{"compound": "dissociation of adsorbed Si2H6 into adsorbed SiH3SiH2 and H on (CH3)3CN-precovered Mo(110) (1.7 (CH3)3CN per nm²)", "system": "slab cell with a surface area of 1.75 nm²", "method": "harmonic transition-state theory on rev-vdW-DF2", "remark": "this method missed its lab check on clean surfaces' barriers; the saddle is mainly another motion than the bond's breaking", "log10(k_rev/s⁻¹) at 300 °C, per site at unit coverages": -13.9, "decadic logarithm of the reactive sticking coefficient at 300 °C in the absence of blocking by the layer": -1.7}
{"compound": "SnCl4 adsorbed on Si(100)-(2×1), with one OH and one H on each dimer, and every OH on the same side of the row", "system": "coverage 0.85 per nm², intact", "method": "r²SCAN+rVV10", "remark": "at best metastable, as a reacted form is lower in r2SCAN+rVV10", "net atoms-in-molecules (Bader) charge on the adsorbate [e]": -0.08, "vacuum level shift upon adsorption [eV]": 0.83}
{"compound": "single interstitial W atom in a-Ir45Ta55", "system": "optimized from starting points in the largest free-volume pockets, avg. over sites", "method": "DFT-r2SCAN", "remark": "this method missed its lab check; a learned potential made the glass; single hops understate the barrier to diffusion", "lowest barrier for a single hop [eV]": 1.62}
{"compound": "In-Zn-O in the amorphous phase (In:Zn at. ratio 1:3)", "system": "Zn atom (with a share of the trapped electrons; neighbours O at 2.00, 2.01 and 2.28 Å; nearest metal Zn at 2.59 Å; 1.69 Å from the defect) at an O vacancy (charge 0; the missing O was bonded to 1 In and 3 Zn; nearest metals Zn at 1.7 Å, Zn at 1.9 Å, In at 2.2 Å, Zn at 2.4 Å and Zn at 3.1 Å)", "method": "DFT-r2SCAN", "remark": "a learned potential made the glass; it may ionize in a larger cell", "increase in s-electron count within the atomic sphere relative to the same atom without the defect": 0.09}